Computed values

Q: What does r2SCAN give for YAl2Si2 (space group P-3m1)?
A: The E_form is -0.41 eV per atom.

Q: What does r2SCAN, averaged at 300 K give for BaHf(BO3)2 (space group R-3)?
A: The ⟨mh*⟩ is 3.40 m₀.

Q: What does r2SCAN give for NaBCl4 (space group I-4)?
A: The magnetic moment is 0.00 μB/atom.

Task: estimate the r2SCAN+rVV10 result for Li4CuCl5 (space group I4/mmm).
Answer: magnetic moment 0.00 μB/atom

Task: estimate the r2SCAN result for Cr2Be3B (space group P63/mmc).
Answer: theoretical density 4.76 g/cm³, ΔE vs. competing phases 80 meV per atom, atomisation energy per atom 4.31 eV per atom and N(EF) 0.42 per eV per atom

Q: What does r2SCAN give for Sr3O(O2)2 (space group C2/m)?
A: The theoretical density is 4.77 g/cm³.

Q: What does PBEsol give for LiPdH (space group I41md)?
A: The E_form is -0.40 eV per atom.

Task: estimate the isotropic Eliashberg theory in PBEsol result for Hf2Nb4Ag (space group I4/mmm).
Answer: isotropic Eliashberg Tc 7.4 K

Task: estimate the r2SCAN result for Ag2AlIO6 (space group Fm-3m).
Answer: theoretical band-gap energy 0.25 eV

Q: What does HSE06 give for lithium hexafluoroferrate (space group R3)?
A: The theoretical band-gap energy is 5.40 eV.

Q: What does a calculation of effective masses (r2SCAN on HSE06's structure, without spin-orbit coupling) give for gamma-CuBr (space group F-43m)?
A: The ⟨mh*⟩ is 1.43 m₀, the DOS effective mass of electrons mde is 0.20 m₀, the minimum directional electron effective mass is 0.21 m₀, the maximum directional electron effective mass is 0.21 m₀, the energy separation to the next conduction band at the CBM is 5.00 eV and the DOS effective mass md* for holes is 3.70 m₀.
Experimentally, CuBr (F-43m) has a hole mass of 1.4 m_e (weighted average) and an electron mass of 0.2 m_e (zincblende).

Q: What does PBEsol give for rammelsbergite (nickel diarsenide) (space group Pnnm)?
A: The magnetic moment is 0.00 μB/atom.